{"formula": "5-layer stack of BN in Ab Ca Ab Bc Cb stacking", "case": "stacking sequence read from the bottom up, capital letters denote anions", "xc": "r²SCAN+rVV10", "remark": "not checked against measurements", "difference in mean electrostatic potential at the atomic sites (layer 5 minus layer 4, counted from the bottom) [mV]": -22.4, "number of electrons transferred per unit area from layer 4 to layer 5 above it [×10¹² cm⁻²]": 0.17}
{"formula": "5-layer stack of MoS2 in AbA BcB AbA BcB CbC stacking", "case": "stacking sequence read from the bottom up, capital letters denote anions", "xc": "r²SCAN+rVV10", "remark": "not checked against measurements", "difference in mean electrostatic potential at the atomic sites (layer 5 minus layer 4, counted from the bottom) [mV]": -8.6, "number of electrons transferred per unit area from layer 4 to layer 5 above it [×10¹² cm⁻²]": 0.05}
{"formula": "a 5-layer stack of WSe2 in AbA CaC BcB CbC BcB stacking", "case": "sites lettered from the bottom, anions in capitals", "xc": "r²SCAN+rVV10", "remark": "not checked against measurements", "difference in mean electrostatic potential at the atomic sites (layer 5 minus layer 4, counted from the bottom) [mV]": -7.2, "number of electrons transferred per unit area from layer 4 to layer 5 above it [×10¹² cm⁻²]": 0.10}
{"formula": "5-layer stack of WS2 in AbA CaC BcB CaC AcA stacking", "case": "stacking sequence read from the bottom up, capital letters denote anions", "xc": "r²SCAN+rVV10", "remark": "not checked against measurements", "difference in mean electrostatic potential at the atomic sites (layer 5 minus layer 4, counted from the bottom) [mV]": -7.5, "number of electrons transferred per unit area from layer 4 to layer 5 above it [×10¹² cm⁻²]": 0.05}